[LDA] vacancy-compensated La-doped Pca2₁ HfO2, La on 6.25% of cation sites and vacancies on 1.56% of O sites, (111) layer strained biaxially by +3%, random alloy modelled by a single Hf30La2O63 SQS, no domain walls, long axis as 1 and polarization direction as 3, fluorite taken as the nonpolar reference (remark: not checked against measurements): e33 = -2.02 C/m², e31 = -3.42 C/m², e32 = -2.54 C/m², e15 = -0.51 C/m², e24 = 0.72 C/m²
[r2SCAN+rVV10] Si2H6 adsorbed on bare hexagonal La2O3(0001), coverage 0.83 per nm², intact (remark: at best metastable, as a reacted form is lower in r2SCAN+rVV10): shortest adsorbate–surface H–La distance = 2.42 angstrom, shortest adsorbate–surface Si–O distance = 1.71 angstrom, largest Si-H bond length change upon adsorption = 0.129 angstrom, largest change in d(Si–Si) from the free to the adsorbed molecule = 0.053 angstrom
[TASK] O_i near the SiO2/4H-SiC(11-20) interface, on the amorphous SiO2 side of interface 2 at 0.4 Å, 1 C + 2 Si neighbours in the 0 state and 2 Si in the -2 state (remark: one site in one model; its rebonding leaves an atom further out short of a bond; its depth differs with its charge; the same calculation in HSE06 missed its lab check): (0/-1) charge transition level above the VBM of 4H-SiC = 1.15 eV, (-1/-2) charge transition level above the VBM of 4H-SiC = 1.57 eV
[collision-limit rate theory on r2SCAN-D4//ωB97X-D3(BJ)] bimolecular gas-phase exchange Sc(CH3)2Cl + Al(CH3)3 → Sc(CH3)3 + Al(CH3)2Cl (remark: not checked against measurements; no saddle was found, and the real rate may be far lower; the pair may be trapped as a complex): log10 of an upper bound on the high-pressure-limit rate coefficient in cm³ molecule⁻¹ s⁻¹ at 100 °C = -18.2, log10 of an upper bound on the high-pressure-limit rate coefficient in cm³ molecule⁻¹ s⁻¹ at 200 °C = -16.2, log10 of an upper bound on the high-pressure-limit rate coefficient in cm³ molecule⁻¹ s⁻¹ at 300 °C = -14.8, log10 of an upper bound on the high-pressure-limit rate coefficient in cm³ molecule⁻¹ s⁻¹ at 400 °C = -13.8
[optB88-vdW//rev-vdW-DF2] surface reaction Mo((CH3)3CN)2Cl2(a) → Mo((CH3)3CN)Cl2(a) + (CH3)3CN(a) on Mo(110) with a preadsorbed H density of 11.4 nm⁻², 1.75 nm² surface supercell (remark: the same calculation in rev-vdW-DF2 missed its lab check on clean surfaces' barriers): transition-state energy relative to the adsorbed reactant = 0.63 eV, transition-state energy referenced to the vapor-phase reactant = -3.62 eV, coverage-induced shift of the transition-state energy from its clean-surface value, both relative to the gas phase = 1.46 eV
[LAK on r2SCAN geometries] amorphous InGaZnO_x (In/Ga/Zn molar ratio 1/3/6), O atom (bonded to 1 In and 2 Zn at 1.92 to 2.07 Å), defect-free quenched configuration #7 (remark: such values missed their lab check; a learned potential made the glass): ¹⁷O QCC (C_Q) = 3.52 MHz
[r²SCAN] Ru at the Σ5 (310)[001] symmetric tilt grain boundary in bcc W, one solute atom per 0.79 nm² (remark: not checked against measurements): free-surface segregation energy, ΔE_seg^FS, relative to substitutional solute in bulk W, with the solute where cleavage leaves it (negative = segregation favored) = -1.53 eV
[r²SCAN] GaN in #186, Ga-site Cr at an a-type TED, Burgers vector 1/3⟨11-20⟩, line along [0001], glide plane (1-100), core structure: 8 ring, one defect per 10.4 Å of line (remark: this method missed its lab check in Si; the clean core has a lower form, which was corrected for): segregation energy to the dislocation with EF at VBM + 0.5 eV, sign chosen so that positive means attraction = 0.87 eV, segregation energy to the dislocation with EF at VBM + 2.03 eV, sign chosen so that positive means attraction = 1.50 eV